DFT results

Crystal & System & Method & Remark & Areal density of O(film)–Fe(electrode) contacts [per nm²] & Minimum distance between O in the film and Fe in the electrode [Å] & Average length of interfacial contacts between O atoms of the film and Fe atoms of the electrode [Å] & Areal density of Ba(film)–Fe(electrode) contacts [per nm²] & Minimum distance between Ba in the film and Fe in the electrode [Å] & Average length of interfacial contacts between Ba atoms of the film and Fe atoms of the electrode [Å] \\
\hline
metal-ferroelectric-metal stack of (001)-oriented P4mm BaTiO3 and Fe(001) electrodes at zero bias & 16 cation planes thick, ending in TiO2 below and BaO above, bcc Fe strained to fit the film, abrupt single-domain model, polarized away from the top interface, at the interface that the polarization points away from & r2SCAN+rVV10 & not checked against measurements & 6.4 & 1.93 & 1.93 & 31.8 & 2.79 & 3.43 \\